Simulation summary

At the rev-vdW-DF2 level, the band of the Si-N stretch of NH2 bonded to Si (mixed with the motion of the slab's own bonds; rock of NH2 bonded to Si; 5 modes per cell) at the reacting site after the step N-H* + HfI4 → N-HfI3* + HI on β-Si3N4(0001) with 6.0 NH2 and 6.0 NH per nm² (1.5 nm² cell) (remark: such values missed their lab check in r2SCAN+rVV10; the product may have lower forms) shows an intensity-weighted band centre (harmonic) of 834 cm-1.